{"formula": "Mg2YSiGe", "sg": "Cmme", "case": "2 + 2 superlattice", "xc": "DFT (PBEsol)", "ΔEf [eV per atom]": -0.44}